Calculated properties

[one-shot HSE06 on r2SCAN+rVV10 orbitals and geometries] freestanding (100)-oriented HfO2 thin film 6 cation layers thick, cut from the ferroelectric orthorhombic Pca2_1 phase, polar c axis, 1×2 surface cell (51 Å²), unpassivated, 2 Y_Hf + 1 V_O per cell, Y in the surface cation layer (remark: not checked against measurements; the doped film is only metastable): solution energy (taking up bixbyite Y2O3 and giving off monoclinic HfO2) = 0.184 eV per Y
[PBEsol on r2SCAN+rVV10 geometries] isolated slab with 6 metal-atom layers built from bulk P42/nmc ZrO2 in the (101) orientation, indexed on a 3.6 × 3.6 × 5.2 Å cell, 1×2 cell, bare, doped with 2 Y for Zr and 1 O vacancy per 91 Å² cell, dopants in the second cation layer (remark: not checked against measurements): solution energy (taking up bixbyite Y2O3 and giving off monoclinic ZrO2) = -0.565 eV per Y, change on doping in the vacuum-level step (face near the dopants minus far face) = -0.49 eV
[r2SCAN on r2SCAN+rVV10 geometries] freestanding (001)-oriented Hf0.5Zr0.5O2 thin film 6 cation layers thick, cut from the ferroelectric orthorhombic Pca2_1 phase, polar axis c, Hf and Zr in alternate planes, 1×2 cell, with 2 × (OH⁻ added on the positive face and H⁺ added on the negative face), doped with 2 Y for Hf and 1 O vacancy per 53 Å² cell, dopants in the outermost cation layer at the polarization's negative face (remark: not checked against measurements): solution energy (taking up bixbyite Y2O3 and giving off monoclinic HfO2) = -0.353 eV per Y